* clean α-Al$_2$O$_3$(1$\bar{1}$02) surface, ordered monolayer of the carboxylic acid C13H26O2 (R-COOH → RCOO* + H*, R = dodecyl, H* on a surface anion): rev-vdW-DF2 (remark: this kind of calculation missed its lab check) packing density with the lowest energy per molecule (out of 2.74 and 4.11) 4.11 molecules/nm²
* Si-site-doped SiGe (F-43m) with 7.3×10²⁰ O atoms per cm³ (3.12% of that sublattice), non-SOC calculation, atomically ordered alloy, regular array of charge-neutral dopants, local symmetry 3m, undoped lattice constants from r2SCAN: HSE06 on r2SCAN geometries (remark: not checked against measurements; another form is close in energy, and other methods may prefer it; one dopant per cell can't show mixed charge states) number of free carriers per dopant in the host's bands 0.00
* F-Si(100) surface (2×1, 1 F on each dimer atom), etch step (*Si)2SiF2 + Br2(g) → (*Si)SiBrF2 + *SiBr (Br2 breaking the Si-Si back bond; once the site has reacted with 1 F2), simulation cell of 1.18 nm²: transition-state theory on rev-vdW-DF2//r2SCAN+rVV10 (remark: r2SCAN+rVV10 missed its lab check on barriers; a lower path may exist) log10 of the rate of crossing the barrier in s⁻¹ (from the gas at 1 Torr, per free site, 25 °C) -3.7, log10 of the rate of crossing the barrier in s⁻¹ (from the gas at 1 Torr, per free site, 250 °C) -1.3, log10 of the rate of crossing the barrier in s⁻¹ (from the gas at 1 Torr, per free site, 600 °C) 0.1, log10 of the rate constant of crossing the barrier in s⁻¹ (from the adsorbed state, 25 °C) 3.3, log10 of the rate constant of crossing the barrier in s⁻¹ (from the adsorbed state, 250 °C) 7.0, log10 of the rate constant of crossing the barrier in s⁻¹ (from the adsorbed state, 600 °C) 9.0
* TiSi2 (Cmcm), Br trapped at a vacancy of Ti: r2SCAN+rVV10 on rescaled r2SCAN geometries (remark: not checked against measurements; the lowest interstitial has a host atom off its site, which may take a high barrier to reach) log10 of the vacancies per host atom needed to trap half of the Br (100 °C) -42.7, log10 of the vacancies per host atom needed to trap half of the Br (400 °C) -23.7, log10 of the vacancies per host atom needed to trap half of the Br (800 °C) -15.0